| Formula | Case | Method | Remark | Result |
|---|---|---|---|---|
| isolated Mg⁰–Mo⁰ atom pair | lowest electronic state found, head-on collision, by centre-of-mass energy | scalar-relativistic LDA | not checked against measurements | distance of closest approach (at 1 eV) 2.111 Å; distance of closest approach (at 3 eV) 1.889 Å; distance of closest approach (at 10 eV) 1.567 Å; distance of closest approach (at 30 eV) 1.276 Å; distance of closest approach (at 100 eV) 0.985 Å; distance of closest approach (at 300 eV) 0.721 Å |
| isolated Nb⁰–Bi⁰ atom pair | lowest electronic state found, head-on collision, by centre-of-mass energy | scalar-relativistic LDA | not checked against measurements | distance of closest approach (at 300 eV) 0.996 Å; distance of closest approach (at 1000 eV) 0.745 Å; distance of closest approach (at 3000 eV) 0.543 Å |